Simulation summary

According to DFT-r2SCAN, Hf3 N5 Sc2 in I4/mmm, tetragonal has an atomic volume of 11.5 Å³/atom.
According to DFT-r2SCAN, the (010) surface plane of Be1 Ge1 N4 Si1 Zn1 in Pc, monoclinic has an ionization energy of 5.71 eV.
According to DFT-r2SCAN, MgCo2N2 in P-3m1 has a calculated energy band gap of 0.00 eV.
According to DFT-r2SCAN, La1 Pd1 Se1 in P4/nmm, tetragonal has a volumetric mass density of 7.32 g/cm^3, an E_hull (compound itself excluded from the hull) of 190 meV atom⁻¹, a cohesive energy E_c of 5.00 eV atom⁻¹ and a DOS at the Fermi level of 0.21 per eV per atom.
At the DFT-r2SCAN level, the (116) surface plane of Ga1 Mn2 Ni3 in I4/mmm, tetragonal shows a workfunction of 4.65 eV.
At the DD-r2SCANH with spin-orbit coupling level, B1 Ca1 H1 N2 Sr1 in Pnma, orthorhombic shows a lowest direct band-to-band transition energy minus band gap in DD-r2SCANH of 0.21 eV.
According to rev-vdW-DF2, N2 O13 Sn4 in P21, monoclinic has a volumetric mass density of 4.79 g/cm^3 and an E_hull (compound itself excluded from the hull) of 76 meV atom⁻¹.
At the DFT-r2SCAN level, Lu3NbO7 in P1 shows a formation energy from the elements of -3.60 eV atom⁻¹.
At the DFT (LDA) level, In2 N3 Ti4 in R-3m, rhombohedral shows a volumetric mass density of 6.81 g/cm^3, an E_hull (compound itself excluded from the hull) of 31 meV atom⁻¹ and a DOS at the Fermi level of 0.39 per eV per atom.
At the DFT-r2SCAN level, TiTc2Si in Fm-3m shows a calculated energy band gap of 0.00 eV.
At the RPA, on RPBE's structures level, the (112) surface of TiGaAl2 in I4/mmm (sites: 1) shows an adsorption energy ΔE_ads of H at the random-phase approximation (RPA) level of -0.30 eV, an adsorption energy ΔE_ads of N at the random-phase approximation (RPA) level of -1.22 eV and an E_ads(H) − E_ads(N) (RPA) of 0.92 eV.
According to r2SCAN+rVV10, In3Si4S3 in P-3m1 has a formation energy from the elements of -0.41 eV atom⁻¹.
At the DFT-r2SCAN level, Ag1 Ba24 In16 P31 in P1, triclinic shows a bulk modulus B_0 of 43 GPa.
According to DFT-r2SCAN, Cs8 O35 Te1 Ti12 Zr4 in P1, triclinic has a bulk modulus B_0 of 45 GPa.
According to r2SCAN+rVV10, S1 Sb1 in C2/c, monoclinic has a bulk modulus B_0 of 13 GPa.
At the DFT-r2SCAN level, Na2NdHSiO4 in I4/mcm shows a formation energy from the elements of -2.48 eV atom⁻¹.